First-principles data

With GGA-PBEsol, we obtain for Sr2Ag2CoO2S2 [I4/mmm] a formation energy per atom of -1.34 eV per atom.
With r2SCAN+D3(BJ), we obtain for Sc2LaH3At6 [Cm] a formation energy per atom of -1.24 eV per atom.
Calculations on AlNiSc [P-62m] with r²SCAN yield a formation energy per atom of -0.65 eV per atom.
With HSE, we obtain for Ag2KPTe4 [I-42m] a formation energy per atom of -0.29 eV per atom.